PET-OMat-S (machine-learned potential) predicts that the (0 1 0) face of monoclinic InAgMg2S4 (space group Cm) (6.1 Å thick film) has a surface formation energy of 0.46 J/m2.
DFT (PBEsol) predicts that monoclinic Co2La6N (space group C2/m) has an incompressibility of 27 GPa.